According to r²SCAN+rVV10, monoclinic Ge3As2Se3 in P2_1, #4 has an average volume per atom of 24.9 A^3/atom.